Q: What does r²SCAN give for glassy Zr-Co (45 at.% Co, balance Zr) (remark: a learned potential made the glass)?
A: The harmonic heat capacity (500 K) is 0.319 J/(g K) and the harmonic heat capacity (600 K) is 0.321 J/(g K).

Q: What does r²SCAN+rVV10 give for Te-Si-In glass (35 at.% Si and 12 at.% In, balance Te) (remark: a learned potential made the glass)?
A: The harmonic heat capacity (100 K) is 0.178 J/(g K), the harmonic heat capacity (150 K) is 0.211 J/(g K), the harmonic heat capacity (200 K) is 0.231 J/(g K), the harmonic heat capacity (250 K) is 0.244 J/(g K), the harmonic heat capacity (300 K) is 0.251 J/(g K) and the harmonic heat capacity (400 K) is 0.260 J/(g K).

Task: estimate the r²SCAN+rVV10 result for silicon yttrium aluminum boron oxide glass (Y/(Si+Y+Al+B) = 0.26, Al/(Si+Y+Al+B) = 0.24, B/(Si+Y+Al+B) = 0.07) (remark: a learned potential made the glass).
Answer: harmonic heat capacity (500 K) 0.794 J/(g K) and harmonic heat capacity (600 K) 0.838 J/(g K)

Task: estimate the r²SCAN+rVV10 result for Se-As-Ge glass (27 at.% As and 18 at.% Ge, balance Se) (remark: a learned potential made the glass).
Answer: harmonic heat capacity (500 K) 0.318 J/(g K) and harmonic heat capacity (600 K) 0.320 J/(g K)

Q: What does r²SCAN+rVV10 give for Ge-Sb-Te glass (34 at.% Sb and 30 at.% Te, balance Ge) (remark: a learned potential made the glass)?
A: The harmonic heat capacity (500 K) is 0.233 J/(g K) and the harmonic heat capacity (600 K) is 0.234 J/(g K).

Task: estimate the r²SCAN+rVV10 result for AlHfON glass (28.9 at.% Al, 12.4 at.% Hf, 39.9 at.% O and 18.8 at.% N) (remark: a learned potential made the glass).
Answer: harmonic heat capacity (100 K) 0.143 J/(g K), harmonic heat capacity (150 K) 0.234 J/(g K), harmonic heat capacity (200 K) 0.315 J/(g K), harmonic heat capacity (250 K) 0.381 J/(g K), harmonic heat capacity (300 K) 0.432 J/(g K) and harmonic heat capacity (400 K) 0.502 J/(g K)

Q: What does r²SCAN+rVV10 give for Ge-Se-Te-As glass (30 at.% Se, 26 at.% Te and 10 at.% As, balance Ge) (remark: a learned potential made the glass)?
A: The harmonic heat capacity (500 K) is 0.275 J/(g K) and the harmonic heat capacity (600 K) is 0.277 J/(g K).

Task: estimate the r²SCAN+rVV10 result for AlSiSrHfON glass (15.5 at.% Al, 11.4 at.% Si, 8.2 at.% Sr, 5.7 at.% Hf, 46.2 at.% O and 13 at.% N) (remark: a learned potential made the glass).
Answer: harmonic heat capacity (500 K) 0.612 J/(g K) and harmonic heat capacity (600 K) 0.642 J/(g K)

Task: estimate the r²SCAN+rVV10 result for amorphous Ta39La33Hf28 oxide (remark: a learned potential made the glass).
Answer: harmonic heat capacity (100 K) 0.136 J/(g K), harmonic heat capacity (150 K) 0.194 J/(g K), harmonic heat capacity (200 K) 0.238 J/(g K), harmonic heat capacity (250 K) 0.270 J/(g K), harmonic heat capacity (300 K) 0.294 J/(g K) and harmonic heat capacity (400 K) 0.324 J/(g K)

Task: estimate the r²SCAN+rVV10 result for silicon aluminum calcium oxide glass (Al/(Si+Al+Ca) = 0.17, Ca/(Si+Al+Ca) = 0.14) (remark: a learned potential made the glass).
Answer: harmonic heat capacity (100 K) 0.274 J/(g K), harmonic heat capacity (150 K) 0.425 J/(g K), harmonic heat capacity (200 K) 0.550 J/(g K), harmonic heat capacity (250 K) 0.654 J/(g K), harmonic heat capacity (300 K) 0.740 J/(g K) and harmonic heat capacity (400 K) 0.869 J/(g K)

Q: What does r²SCAN+rVV10 give for Se-In-Sn glass (14 at.% In and 8 at.% Sn, balance Se) (remark: a learned potential made the glass)?
A: The harmonic heat capacity (500 K) is 0.282 J/(g K) and the harmonic heat capacity (600 K) is 0.283 J/(g K).

Q: What does r²SCAN+rVV10 give for SiBON glass (32.2 at.% Si, 10.2 at.% B, 13.8 at.% O and 43.8 at.% N) (remark: a learned potential made the glass)?
A: The harmonic heat capacity (100 K) is 0.176 J/(g K), the harmonic heat capacity (150 K) is 0.331 J/(g K), the harmonic heat capacity (200 K) is 0.477 J/(g K), the harmonic heat capacity (250 K) is 0.607 J/(g K), the harmonic heat capacity (300 K) is 0.719 J/(g K) and the harmonic heat capacity (400 K) is 0.892 J/(g K).

Q: What does r²SCAN+rVV10 give for SiBaBON glass (15.9 at.% Si, 14.7 at.% Ba, 11.3 at.% B, 47 at.% O and 11 at.% N) (remark: a learned potential made the glass)?
A: The harmonic heat capacity (500 K) is 0.577 J/(g K) and the harmonic heat capacity (600 K) is 0.609 J/(g K).

Task: estimate the r²SCAN+rVV10 result for silicon calcium oxide glass (Ca/(Si+Ca) = 0.4) (remark: a learned potential made the glass).
Answer: harmonic heat capacity (100 K) 0.289 J/(g K), harmonic heat capacity (150 K) 0.443 J/(g K), harmonic heat capacity (200 K) 0.562 J/(g K), harmonic heat capacity (250 K) 0.657 J/(g K), harmonic heat capacity (300 K) 0.733 J/(g K) and harmonic heat capacity (400 K) 0.843 J/(g K)

Task: estimate the r²SCAN+rVV10 result for amorphous Zr38Nb33Hf29 oxide (remark: a learned potential made the glass).
Answer: harmonic heat capacity (100 K) 0.156 J/(g K), harmonic heat capacity (150 K) 0.240 J/(g K), harmonic heat capacity (200 K) 0.306 J/(g K), harmonic heat capacity (250 K) 0.354 J/(g K), harmonic heat capacity (300 K) 0.390 J/(g K) and harmonic heat capacity (400 K) 0.436 J/(g K)

Task: estimate the r²SCAN+rVV10 result for Se-Sb-Ge glass (17 at.% Sb and 5 at.% Ge, balance Se) (remark: a learned potential made the glass).
Answer: harmonic heat capacity (500 K) 0.286 J/(g K) and harmonic heat capacity (600 K) 0.287 J/(g K)

Q: What does r²SCAN+rVV10 give for amorphous Zn56Hf24Zr11In9 oxide (remark: a learned potential made the glass)?
A: The harmonic heat capacity (500 K) is 0.445 J/(g K) and the harmonic heat capacity (600 K) is 0.457 J/(g K).

Q: What does r²SCAN+rVV10 give for zirconium bismuth niobium oxide glass (Bi/(Zr+Bi+Nb) = 0.39, Nb/(Zr+Bi+Nb) = 0.11) (remark: a learned potential made the glass)?
A: The harmonic heat capacity (500 K) is 0.388 J/(g K) and the harmonic heat capacity (600 K) is 0.399 J/(g K).

Q: What does r²SCAN+rVV10 give for B0.705N0.295:H glass (22 at.% H, ρ = 2.413 g/cm³) (remark: a learned potential made the glass)?
A: The harmonic heat capacity (100 K) is 0.139 J/(g K), the harmonic heat capacity (150 K) is 0.326 J/(g K), the harmonic heat capacity (200 K) is 0.547 J/(g K), the harmonic heat capacity (250 K) is 0.775 J/(g K), the harmonic heat capacity (300 K) is 0.991 J/(g K) and the harmonic heat capacity (400 K) is 1.36 J/(g K).

Task: estimate the r²SCAN+rVV10 result for boron zinc silicon oxide glass (Zn/(B+Zn+Si) = 0.4, Si/(B+Zn+Si) = 0.18) (remark: a learned potential made the glass).
Answer: harmonic heat capacity (100 K) 0.266 J/(g K), harmonic heat capacity (150 K) 0.387 J/(g K), harmonic heat capacity (200 K) 0.485 J/(g K), harmonic heat capacity (250 K) 0.568 J/(g K), harmonic heat capacity (300 K) 0.636 J/(g K) and harmonic heat capacity (400 K) 0.741 J/(g K)

Task: estimate the r²SCAN+rVV10 result for zinc gallium silicon oxide glass (Ga/(Zn+Ga+Si) = 0.24, Si/(Zn+Ga+Si) = 0.18) (remark: a learned potential made the glass).
Answer: harmonic heat capacity (500 K) 0.625 J/(g K) and harmonic heat capacity (600 K) 0.648 J/(g K)

Task: estimate the r²SCAN+rVV10 result for amorphous B78H12Si10 at 2.146 g/cm³ (remark: a learned potential made the glass).
Answer: harmonic heat capacity (500 K) 1.59 J/(g K) and harmonic heat capacity (600 K) 1.73 J/(g K)

Q: What does r²SCAN give for glassy Fe-Si (35 at.% Si, balance Fe) (remark: a learned potential made the glass)?
A: The harmonic heat capacity (100 K) is 0.246 J/(g K), the harmonic heat capacity (150 K) is 0.355 J/(g K), the harmonic heat capacity (200 K) is 0.418 J/(g K), the harmonic heat capacity (250 K) is 0.455 J/(g K), the harmonic heat capacity (300 K) is 0.479 J/(g K) and the harmonic heat capacity (400 K) is 0.504 J/(g K).

Task: estimate the r²SCAN+rVV10 result for Se-Te-Sb glass (35 at.% Te and 27 at.% Sb, balance Se) (remark: a learned potential made the glass).
Answer: harmonic heat capacity (100 K) 0.188 J/(g K), harmonic heat capacity (150 K) 0.209 J/(g K), harmonic heat capacity (200 K) 0.218 J/(g K), harmonic heat capacity (250 K) 0.223 J/(g K), harmonic heat capacity (300 K) 0.226 J/(g K) and harmonic heat capacity (400 K) 0.228 J/(g K)